Computed values

When the reaction O-[C4H12NSi]* + Ru(EtCp)(NC4H4) → O-Ru(NC4H4)* + [C4H12NSi]EtCp (Ru(EtCp)(NC4H4) = (ethylcyclopentadienyl)(pyrrolyl)ruthenium) at a full inhibitor layer of bis(dimethylamino)dimethylsilane (bound by SiMe2(NMe2)2 + H* → SiC4H12N* + C2H7N; 2.1 per nm²), less one molecule per cell, on a-SiO2 with a surface OH coverage of 4.1 per nm² (1.45 nm² cell, gas at 10 Pa) is calculated with transition-state theory on HSE06-D3(BJ)//r2SCAN+rVV10 (remark: not checked against measurements; from a constrained structure, not a true saddle; one patch of a glass that a learned potential made; the final products' energy is unknown; the reference layer relaxed to a lower form; the slab has a lower form; with estimated vibrations), the log₁₀ of the net reaction rate per surface site (s⁻¹) at 150 °C, side reactions ignored is -51.7, the log₁₀ of the net reaction rate per surface site (s⁻¹) at 250 °C, side reactions ignored is -42.1 and the log₁₀ of the net reaction rate per surface site (s⁻¹) at 350 °C, side reactions ignored is -35.7.